Calculated properties

2×1-reconstructed clean Si(001) surface at +1.5% biaxial in-plane strain, reaction SiH3CH3(g) → SiH2CH3* + H* (dissociative adsorption) at the two atoms of one dimer (bare Si and bare Si), 2.44 nm² surface cell
functional: HSE06-D3(BJ)//r2SCAN+rVV10
remark: r2SCAN+rVV10 missed its lab check on barriers
activation barrier from the adsorbed state: 0.24 eV
relative energy of the transition state (zero = separated reactants): -0.43 eV
reverse barrier: 2.01 eV

Pd_4/Gr, without surface reaction
functional: PBEsol
remark: the same calculation in r2SCAN+rVV10 missed its lab check
energy of the heaped or upright form less the flat-lying form: -0.68 eV

Ga-As bond-breaking step in wet etching of GaAs (modeled by the Ga(OH)$_{2}$(H$_{2}$O)-AsH$_{2}$ cluster) by liquid water, no further explicit waters, etchant at 1 mol/L, hydrolysis
functional: DLPNO-CCSD(T)/CBS//B3LYP-D4 plus ωB97M-V/SMD solvation
remark: this method missed its lab check; no saddle was found, so a constrained structure stands in for it; includes the metal's uptake of water; the metal may hold too few waters
G$_{rel}$(TS2) at 25 °C (Ga–As bond rupture, isolated reactants = 0): 75.3 kJ mol⁻¹

solid Zr(C5Me5)(iPr-famd)Cl2, molecular crystal, space group P212121, 4 formula units per primitive cell, an ordered model of a disordered crystal
functional: PBE0-D4//rev-vdW-DF2
remark: the same calculation in rev-vdW-DF2 missed its lab check on differences between like compounds
static sublimation energy without vibrational contributions: 113.9 kJ mol⁻¹
sublimation enthalpy at 298 K from the static energy with a −2RT correction: 108.9 kJ mol⁻¹
van der Waals (D4) contribution to the static-lattice sublimation energy: 112.7 kJ mol⁻¹

GaAs, H at the As position (H$_\text{As}$), neutral, off-site H, vacancy–interstitial-like, defect concentration 1×10²⁰ cm⁻³
functional: HSE06 (partly with r2SCAN force constants) + T-matrix and Boltzmann transport
remark: the same calculation in r2SCAN missed its lab check; from a small supercell, whose images affect the defect strongly; rough, as an atom is too loosely held to be harmonic
lattice thermal conductivity κ$_{L}$ at 300 K for a boundary mean free path of 20 nm: 4.48 W/m-K
lattice thermal conductivity κ$_{L}$ at 300 K for a boundary mean free path of 100 nm: 6.86 W/m-K
lattice thermal conductivity κ$_{L}$ at 300 K for a boundary mean free path of 1000 nm: 9.21 W/m-K

gas-phase dissociative electron attachment e⁻ + Ru(OMe)3 → Ru(OMe)2 + OCH3⁻
functional: ωB97M-V//ωB97X-D3(BJ)
remark: not checked against measurements
reaction threshold energy from thermochemistry at 0 K: 1.29 eV

HfO$_{2}$ (No. 29), N at the O position complexed with F at the O position (N$_\text{O}$–F$_\text{O}$), charge +2, at a 3-fold site of O, C1 symmetry, local vibrational mode: the only one
functional: r2SCAN
remark: may lie within the host's longitudinal optical band
proportion of the vibrational mode's kinetic energy localised on the nitrogen of the defect: 0.42
modal KE fraction (O neighbour, 1.56 Å from defect N): 0.27

nitrogen-on-oxygen substitutional defect in In$_{2}$O$_{3}$ (amorphous), O site originally coordinated by three In atoms at 2.07, 2.08 and 2.14 Å
functional: DD-PBE0
remark: a learned potential made the glass; not checked against measurements, and a related check on crystals missed; a single hole may be bound too weakly; one site in one model
donor level (+/0) below E$_{c}$: 0.76 eV
acceptor level (0/−) below E$_{c}$: 0.20 eV
donor level (+/0) above E$_{v}$: 1.90 eV
acceptor level (0/−) above E$_{v}$: 2.46 eV

gaseous MoH(O)Cl2
functional: ωB97X-D3(BJ)
dipole moment: 0.40 D

*CH$_{3}$NCH$_{2}$O + *O → *CH$_{3}$NCHO + *OH on Cu(111)
functional: optB88-vdW//rev-vdW-DF2
remark: the same calculation in rev-vdW-DF2 missed its lab check
activation barrier with respect to the separately adsorbed reactants: 0.78 eV

low-density a-InGaZnO$_{4}$ (ρ = 5.53 g/cm³), In atom (with a share of the trapped electrons; neighbours O at 2.07, 2.17, 2.25 and 2.40 Å; nearest metal In at 2.92 Å; 3.01 Å from the defect) at interstitial H (charge -1; as a hydroxyl; nearest metals In at 2.5 Å, In at 2.7 Å, Zn at 2.7 Å, In at 2.7 Å and In at 2.9 Å)
functional: LAK on r2SCAN geometries
remark: such values missed their lab check, which had only other elements; a learned potential made the glass; metals trap two of the electrons, and in HSE06 such forms are almost never as stable as charge +1; includes a lasting rearrangement of the glass
QCC C_Q for In-115: -187 MHz
EFG asymmetry parameter η: 0.74

amorphous In-Ga-Zn oxide (In:Ga:Zn = 2:1:1), H atom (neighbours Zn at 1.67 Å (which has 3 O), In at 1.83 Å (4 O); nearest O at 2.32 and 2.72 Å) at an O vacancy holding one H (charge 0; as H on metal; the missing O was bonded to 3 In and 1 Zn; nearest metals Ga at 1.7 Å, In at 1.8 Å, In at 2.3 Å, Zn at 2.9 Å and In at 3.6 Å)
functional: r2SCAN
remark: not checked against measurements; a learned potential made the glass; this form is never the stable one in HSE06
¹H isotropic hyperfine parameter a: 10.6 MHz
principal ¹H hyperfine coupling constant of least magnitude: 9.2 MHz
principal ¹H hyperfine coupling constant of intermediate magnitude: 9.7 MHz
A$_{max}$(¹H) (hyperfine principal value of largest magnitude): 12.9 MHz